Formula; Space group; System; Method; Remark; Formation energy with the Fermi level at midgap [eV]
monoclinic Al2Ag2TeSe3; C2; Se antisite on the Te site, under the most favorable growth conditions for the defect; r²SCAN+rVV10 with HSE06 band edges; Its formation energy is below zero at every Fermi level, so either the crystal takes up this defect in bulk, or a competing phase that would limit it isn't listed; -0.17
tetragonal AlCd2AgTe4; I-42m; Li-on-Cd substitution, under the most favorable growth conditions for the defect; r²SCAN+rVV10 with HSE06 band edges; -; 0.01